{"formula": "bare m-HfO₂(001) surface", "case": "Mo atom (bonded to 6 C) of intact adsorbed Mo(CO)6, θ = 0.95 nm⁻²", "xc": "PBEsol ΔSCF on r²SCAN+rVV10 geometries", "remark": "its lab check passed, but had no case like this; the surface is metastable, as it has a lower form; its calibration, in a metal, may not carry over; a bond of the surface opens; less sure for a transition metal in a compound", "core-level Mo 3d5/2 binding energy (from the vacuum level of the adsorbate-free surface, calibrated to one measured line) [eV]": 233.31}
{"formula": "InAl₃P₄", "sg": "P4̄3m", "case": "interstitial Si atom, ordered alloy", "xc": "G₀W₀@r²SCAN + r²SCAN relaxation energies", "remark": "a lower state may be missing; a charge may not be stable; the host's gap may be too narrow; not converged with the cell's size; not checked against measurements", "transition level above valence band (-1/-2) [eV]": 2.54}
{"formula": "amorphous 4:1:1 indium-gallium-zinc oxide", "case": "O atom (bonded to 1 In and 2 Ga; 2.76 Å from the defect) at an O vacancy holding one H (charge +1; as H on metal; the missing O was bonded to 2 In and 1 Ga; nearest metals Ga at 1.7 Å, In at 2.4 Å, In at 2.6 Å, In at 3.3 Å and In at 3.6 Å)", "xc": "HSE06 on r²SCAN geometries", "remark": "such values missed their lab check; a learned potential made the glass", "quadrupole coupling C_Q of ¹⁷O [MHz]": 4.77}
{"formula": "glassy GeSe₂", "case": "reaction Se-Se + H2 → Se-H + H-Se of one molecule with one Se-Se bond, at one 2.41 Å bond picked for a low transition state, with the attacked Se bonded to 1 Ge and 1 Se, and the leaving Se to 1 Se and 1 Ge at an angle of 96° to the bond", "xc": "r²SCAN+rVV10", "remark": "this method missed its lab check on reaction energies; a learned potential made the glass; other bonds change too", "free energy of reaction (each gas at 1 bar, 25 °C) [eV]": 0.37, "free energy of reaction (each gas at 1 bar, 400 °C) [eV]": 0.80, "free energy of reaction (each gas at 1 bar, 900 °C) [eV]": 1.35}
{"formula": "bilayer model 2 of a-SiO₂ on top of a-InGaZnO₄", "case": "Ga vacancy with added H (charge -2; 1.1 Å into the amorphous InGaZnO4 from the interface; nearest its centre are O at 0.6 Å, H at 1.3 Å and In at 1.8 Å) in a stack", "xc": "PBEsol on HSE06 geometries", "remark": "atoms' shifts narrowly missed their lab check; one small model of the interface; includes a wider rearrangement of the stack; atoms move off their sites", "initial-state O 1s binding-energy shift caused by the defect (one atom 2.8 Å from the defect's centre) [eV]": -0.79, "initial-state Zn 2p binding-energy shift caused by the defect (one atom 2.9 Å from the defect's centre) [eV]": -1.20, "initial-state O 1s binding-energy shift caused by the defect (one atom 3.1 Å from the defect's centre) [eV]": -0.84, "initial-state O 1s binding-energy shift caused by the defect (mean over 2 atoms 3.2 Å from the defect's centre) [eV]": -0.80, "initial-state O 1s binding-energy shift caused by the defect (one atom 3.5 Å from the defect's centre) [eV]": -2.36, "initial-state O 1s binding-energy shift caused by the defect (one atom 3.6 Å from the defect's centre) [eV]": -1.92}
{"formula": "isolated Ni_ad on Co(0001) (biaxial tension, ε = 3%)", "xc": "transition-state theory on RPBE", "remark": "not checked against measurements; only a scale, as the barrier is under 3 kT", "rate per path of hopping in the easiest direction (400 °C) [s⁻¹]": 1.9e+11}
{"formula": "Si(100)-(2×1), with one H on each dimer atom", "case": "band of the skeletal bend at C bonded to two C and Si (mixed with the skeletal bend at CH bonded to two C; one mode per cell) at the reacting site after the step Si-H* + SiPh(OMe)3 → Si-SiPh(OMe)2* + MeOH, 1.2 nm² cell", "xc": "r²SCAN+rVV10", "remark": "the product may have lower forms", "share of the named motion in the band [%]": 25}
{"formula": "GaMe3 adsorbed on AlN(0001), with three F for every four top Al atoms", "case": "coverage 1.00 per nm², reacted: split into GaC2H6 (on Al and F) and CH3 (on Al), 1 Ga-C bond opened", "xc": "ωB97M-V//r²SCAN+rVV10", "remark": "not checked against measurements; the slab has an unscreened polarization field; other products may be lower", "reactive adsorption energy from the gas (negative if exothermic) [eV]": -2.79}